First-principles data

HSE06 run on AgInCl4 (I-4, no. 82), at 6 GPa (remark: doubtful: it relaxed to a cell whose proportions differ from the given one's by over 8%) finished: mean atomic volume = 23.5 A^3/atom
r2SCAN run on ZrPtPdZn (F-43m, no. 216) finished: ΔE_f = -0.82 eV atom⁻¹
r²SCAN+SOC run on K2CdGeS4 (I-4, no. 82) finished: ΔE_f = -1.03 eV atom⁻¹
HSE06 run on PdAg (Fddd, no. 70) finished: theoretical band gap E_g = 0.00 eV